Formula	Symmetry	System	Theory	Remark	Result
pristine surface of amorphous Al₂O₃	-	Al atom (in C2H6Al; bonded to 2 C, and to 2 O of the surface) of reacted AlMe2Cl (split into C2H6Al (on Al and O) and Cl (on Al)), surface concentration Γ = 0.90 nm⁻²	PBEsol ΔSCF on r2SCAN+rVV10 geometries	its lab check passed, but had no case like this; one small patch, and a learned potential made the glass; its calibration, in a metal, may not carry over; other products may be lower	aluminum 2p3/2 ionisation energy referred to the adsorbate-free surface's vacuum level after calibration against a single measured line 79.86 eV
the gas-phase reaction Ru(EtCp)Et(CO)2 → RuEt(CO)2 + EtCp	-	-	r2SCAN-D4//PBE0-D3(BJ)	not checked against measurements	BDE at 298 K 349.2 kJ mol⁻¹
quartz (SiO₂)	P3₂21, No. 154	O self-interstitial (Oᵢ), lowest-energy configuration for each charge state	HSE06	not checked against measurements	relaxation volume (charge state -2, electron reservoir at the VBM) 27.0 Å³; V_rel (q = -2, EF = CBM) -6.7 Å³; slope of defect formation energy vs. (001) biaxial tensile strain, charge state -2, Fermi level at VBM -161 meV/%; rate of change of the formation energy with uniaxial-stress tensile strain along [100], q = -2, Fermi energy at the valence band edge, lowest value over orientations -83 meV/%; maximum strain derivative of the defect formation energy over orientations, uniaxial tension along [100], charge state -2, Fermi level at the VBM -69 meV/%
clean InP(110) slab	-	surface P atom (bonded to 3 In, and to F of the adsorbate; 0.4 Å below the adsorbate-free surface's top heavy atom) beside reacted F2 (split into F (on P) and F (on In)), surface concentration Γ = 0.68 nm⁻²	r2SCAN on r2SCAN+rVV10 geometries	other products may be lower	net Bader charge of the phosphorus atom in the ground state 0.20 e; atoms-in-molecules (AIM) charge on P with the core vacancy present and its charge counted 0.14 e